Computed values

Mg2PtPd3 [Cmmm]
functional: SCAN+rVV10
density of states within about 0.4 eV of the Fermi level: 0.489 states/eV per atom

MoSi2C3 [P63mc]
functional: v2-sregTM
density of states within about 0.4 eV of the Fermi level: 0.308 states/eV per atom

La3Cu2BiO8 [#99], Co incorporated on the Cu sublattice (Co_Cu) (site 1 of 2), 1 in every 4 substituted
functional: r2SCAN+rVV10
density of states within about 0.4 eV of the Fermi level: 0.124 states/eV per atom
largest spin moment on one atom: 2.443 μB

Cu2SiTe3 [#8], neutral antisite Si on the Te sublattice (Si_Te) (next to 2 Cu and 2 Si), cell size N_atoms = 30
functional: r2SCAN
density of states within about 0.4 eV of the Fermi level: 0.276 states/eV per atom

Mo2RuNi [#123], Cu incorporated on the Ni sublattice (Cu_Ni), 1 in every 8 substituted
functional: r2SCAN+rVV10
density of states within about 0.4 eV of the Fermi level: 0.632 states/eV per atom

Ag3Al4 [#160]
functional: r2SCAN
remark: doubtful
density of states within about 0.4 eV of the Fermi level: 0.266 states/eV per atom

AgCuIn4 [#69]
functional: HSE06
density of states within about 0.4 eV of the Fermi level: 0.312 states/eV per atom

Hf4Bi2AsP [P-3m1], neutral P interstitial, 32-atom cell
functional: LDA
density of states within about 0.4 eV of the Fermi level: 0.352 states/eV per atom

MgAgSn [#139], neutral vacant Sn site (Va_Sn), cell size N_atoms = 30
functional: PBEsol
density of states within about 0.4 eV of the Fermi level: 0.383 states/eV per atom

FeIr3 [Pm-3m], In substituting for Fe, 1 in 8
functional: TM
remark: doubtful
density of states within about 0.4 eV of the Fermi level: 1.044 states/eV per atom
net spin moment of the cell: 21.28 μB
largest spin moment on one atom: 2.815 μB

CaV4O10 [Pm], W substituting for V (site 1 of 4), 1 in 8
functional: r2SCAN
density of states within about 0.4 eV of the Fermi level: 0.161 states/eV per atom
spin polarisation near the Fermi level: 30.50 %
net spin moment of the cell: 2.315 μB
largest spin moment on one atom: 0.754 μB

Li2PdSb [F-43m], neutral Li vacancy (next to 4 Li and 4 Pd), 32-atom cell
functional: PBEsol
density of states within about 0.4 eV of the Fermi level: 0.334 states/eV per atom

WRh3 [#194], Sn incorporated on the W sublattice (Sn_W), doped with 16.7% tin
functional: PBEsol
density of states within about 0.4 eV of the Fermi level: 0.692 states/eV per atom

Sc5MoN6 [#12], O incorporated on the N sublattice (O_N) (site 2 of 2), 1 in every 18 substituted
functional: r2SCAN+D3(BJ)-ATM
density of states within about 0.4 eV of the Fermi level: 0.369 states/eV per atom

ScNbRuRh [#216], neutral antisite Ru on the Sc sublattice (Ru_Sc), cell size N_atoms = 32
functional: r2SCAN
density of states within about 0.4 eV of the Fermi level: 0.709 states/eV per atom

Ge5SiC2 [#6]
functional: PBEsol
density of states within about 0.4 eV of the Fermi level: 0.176 states/eV per atom

TaMoFe4 [#216], Mn incorporated on the Mo sublattice (Mn_Mo), 1 in every 4 substituted
functional: r2SCAN
density of states within about 0.4 eV of the Fermi level: 0.690 states/eV per atom
spin polarisation near the Fermi level: 12.64 %
net spin moment of the cell: 41.08 μB
largest spin moment on one atom: 3.630 μB

corundum-type dititanium trioxide [#167]
functional: PBEsol
density of states within about 0.4 eV of the Fermi level: 0.584 states/eV per atom

Ti5Al2CN2 [#166]
functional: HISS
density of states within about 0.4 eV of the Fermi level: 0.330 states/eV per atom

B8 aluminium arsenide, Pb incorporated on the Al sublattice (Pb_Al), 1 in every 18 substituted
functional: SCAN+rVV10
density of states within about 0.4 eV of the Fermi level: 0.204 states/eV per atom

HfPd3Ga2 [#164], neutral vacant Ga site (Va_Ga) (next to 3 Ga, 3 Hf and 8 Pd), cell size N_atoms = 36
functional: r2SCAN+SOC
density of states within about 0.4 eV of the Fermi level: 0.418 states/eV per atom

TiW6 [R-3m]
functional: HSE06
density of states within about 0.4 eV of the Fermi level: 0.371 states/eV per atom

Ta2PdS6 [#12], In incorporated on the Pd sublattice (In_Pd), 1 in every 5 substituted
functional: BEEF-vdW
density of states within about 0.4 eV of the Fermi level: 0.122 states/eV per atom

Ba5SbP2 [#69]
functional: rev-vdW-DF2
density of states within about 0.4 eV of the Fermi level: 0.544 states/eV per atom